DFT results

At the PBE0-D3(BJ) level, the gas-phase reaction SiCl4(PH3) → SiCl4 + PH3 (remark: not checked against measurements; a ligand is only loosely held) shows a bond dissociation enthalpy (BDE) at 298 K of 4.0 kJ mol⁻¹ and a ΔS<sub>rxn</sub> at 298 K and 1 bar of 81 J/(mol K).

According to PBE0-D3(BJ)//ωB97X-D3(BJ), the gas-phase ion-pair formation e⁻ + GeMeI2 → GeMeI⁺ + I⁻ + e⁻ (remark: not checked against measurements) has a thermochemical threshold at 0 K of 6.99 eV.

According to scalar-relativistic LDA, an isolated pair of neutral Ag and Ir atoms (lowest electronic state found, relative to the separate atoms) (remark: not checked against measurements; lacks spin-orbit coupling, which matters here) has a pair interaction energy at an interatomic distance of 1.1 Å of 164.7 eV, a pair interaction energy at an interatomic distance of 1.2 Å of 104.5 eV, a pair interaction energy at an interatomic distance of 1.3 Å of 66.05 eV, a pair interaction energy at an interatomic distance of 1.4 Å of 41.33 eV, a pair interaction energy at an interatomic distance of 1.5 Å of 25.42 eV and a pair interaction energy at an interatomic distance of 1.6 Å of 15.17 eV.

According to rev-vdW-DF2, the conversion of adsorbed CH<sub>3</sub>CH(CH<sub>3</sub>)O and adsorbed NH<sub>3</sub> into adsorbed CH<sub>3</sub>CH(CH<sub>3</sub>)OH and adsorbed NH<sub>2</sub> on N/Ti-terminated TiN(100) (remark: not checked against measurements) has an energy change of the surface reaction, each species adsorbed on its own of 1.00 eV.